Computed values

Within EAM (force field), CsCl-type cobalt monoaluminide (under uniaxial strain of -2% in the [001] direction) is found to have an energy difference ΔE with respect to the unstrained lattice of 2.751 meV/atom and a uniaxial stress (tension positive) of -4.080 GPa.
Within PBEsol, Ge1 S1 Se1 Sn1 (R3m, rhombohedral) ((0001) biaxial strain, ε = +3%) is found to have an energy difference ΔE with respect to the unstrained lattice of 10.90 meV/atom and a half-trace of the in-plane stress tensor (compression negative) of 2.562 GPa.
ordered Mg0.75Zn0.25O (Pm-3m, cubic) ((001) biaxial strain, ε = -3%) was studied in PBE, where its energy difference ΔE with respect to the unstrained lattice equals 17.85 meV/atom and its half-trace of the in-plane stress tensor (compression negative) equals -10.24 GPa.
villiaumite (sodium fluoride) (-3% axial strain along [110] at fixed cross-section) was studied in PET-OMat-S+D3(BJ) (machine-learned potential), where its energy difference ΔE with respect to the unstrained lattice equals 3.485 meV/atom and its uniaxial stress (tension positive) equals -3.138 GPa.
Within vdW-DF2, AlBNP (R3m) (+3% shear strain between [1-100] and [0001]) is found to have an energy difference ΔE with respect to the unstrained lattice of 3.032 meV/atom and a shearing stress of 2.600 GPa.
Within GFN1-xTB (tight binding), cubic boron monoarsenide ((001) biaxial strain, ε = +1.5%) is found to have an energy difference ΔE with respect to the unstrained lattice of 5.761 meV/atom and a half-trace of the in-plane stress tensor (compression negative) of 4.585 GPa.
Be2C (diberyllium carbide) (Fm-3m, cubic) (under uniaxial strain of +0.8% in the [111] direction) was studied in rSCAN, where its energy difference ΔE with respect to the unstrained lattice equals 0.613 meV/atom and its uniaxial stress (tension positive) equals 3.689 GPa.
L1₁-ordered PtCu (under uniaxial strain of +4.5% in the [0001] direction) was studied in SevenNet-0 (machine-learned potential), where its energy difference ΔE with respect to the unstrained lattice equals 17.86 meV/atom and its uniaxial stress (tension positive) equals 8.380 GPa.
Within PBE+D3, InGaN2 (R3m) (+0.5% uniaxial strain along [0001]) is found to have an energy difference ΔE with respect to the unstrained lattice of 0.221 meV/atom and a uniaxial stress (tension positive) of 1.307 GPa.
zinc blende boron nitride (+3.6% axial strain along [001] at fixed cross-section) was studied in r²SCAN, where its energy difference ΔE with respect to the unstrained lattice equals 18.70 meV/atom and its uniaxial stress (tension positive) equals 28.43 GPa.
ordered Sn0.25Si0.75 (Fmm2, orthorhombic) ((001) biaxial strain, ε = +1%) was studied in GFN1-xTB (tight binding), where its energy difference ΔE with respect to the unstrained lattice equals 1.706 meV/atom and its half-trace of the in-plane stress tensor (compression negative) equals 1.080 GPa.
layered lithium cobaltate ((0001) biaxial strain, ε = +1.5%) was studied in PET-OMAD-S (machine-learned potential), where its energy difference ΔE with respect to the unstrained lattice equals 4.889 meV/atom and its half-trace of the in-plane stress tensor (compression negative) equals 6.472 GPa.
CaC2-type lanthanum carbide ((001) biaxial strain, ε = +1.2%) was studied in PET-OMat-S (machine-learned potential), where its energy difference ΔE with respect to the unstrained lattice equals 2.885 meV/atom and its half-trace of the in-plane stress tensor (compression negative) equals 2.176 GPa.
Al2BAs3 (P3m1) (+3.6% shear strain between [1-100] and [0001]) was studied in PBEsol, where its energy difference ΔE with respect to the unstrained lattice equals 3.119 meV/atom and its shearing stress equals 1.378 GPa.
ordered Si0.5Ge0.5 (P-3m1, trigonal) (under uniaxial strain of +2.4% in the [0001] direction) was studied in GFN1-xTB (tight binding), where its energy difference ΔE with respect to the unstrained lattice equals 5.453 meV/atom and its uniaxial stress (tension positive) equals 3.103 GPa.
Al1 As1 In1 P1 (P3m1, trigonal) ((0001) biaxial strain, ε = +1.2%) was studied in PBEsol, where its energy difference ΔE with respect to the unstrained lattice equals 3.133 meV/atom and its half-trace of the in-plane stress tensor (compression negative) equals 1.732 GPa.
Within SevenNet-l3i5 (machine-learned potential), ordered Mg0.5Zn0.5Se (P3m1, trigonal) ((0001) plane strained biaxially by -1.5%, remaining dimensions unchanged) is found to have an energy difference ΔE with respect to the unstrained lattice of 3.992 meV/atom and a half-trace of the in-plane stress tensor (compression negative) of -1.725 GPa.
Within PET-MAD-S 1.6 (machine-learned potential), ordered AlP0.5As0.5 (P3m1, trigonal) ((0001) plane strained biaxially by +3.6%, remaining dimensions unchanged) is found to have an energy difference ΔE with respect to the unstrained lattice of 31.00 meV/atom and a half-trace of the in-plane stress tensor (compression negative) of 5.910 GPa.
In (indium metal) (I4/mmm, tetragonal) ((110) biaxial strain, ε = +1.5%) was studied in PBE (remark: doubtful), where its energy difference ΔE with respect to the unstrained lattice equals 2.200 meV/atom.
Within PBEsol, delafossite ScCuO2 (R-3m, rhombohedral) ((10-10) biaxial strain, ε = +2%) is found to have an energy difference ΔE with respect to the unstrained lattice of 9.841 meV/atom and a half-trace of the in-plane stress tensor (compression negative) of 6.310 GPa.
Within GFN1-xTB (tight binding), 2H-carborundum (P63mc, hexagonal) (under uniaxial strain of -2.4% in the [0001] direction) is found to have an energy difference ΔE with respect to the unstrained lattice of 9.303 meV/atom and a uniaxial stress (tension positive) of -11.02 GPa.
Within MACE-MPA-0 (machine-learned potential), SrHgO2 (R-3m) (-1.5% biaxial strain in the (0001) plane) is found to have an energy difference ΔE with respect to the unstrained lattice of 2.669 meV/atom and a half-trace of the in-plane stress tensor (compression negative) of -1.368 GPa.
NaInO2 (sodium indate) (R-3m, rhombohedral) (under uniaxial strain of +1% in the [0001] direction) was studied in PET-OMat-S (machine-learned potential), where its energy difference ΔE with respect to the unstrained lattice equals 0.498 meV/atom and its uniaxial stress (tension positive) equals 1.230 GPa.
Within AM05, cooperite (platinum monosulfide) ((001) plane strained biaxially by -3%, remaining dimensions unchanged) is found to have an energy difference ΔE with respect to the unstrained lattice of 29.64 meV/atom and a half-trace of the in-plane stress tensor (compression negative) of -9.181 GPa.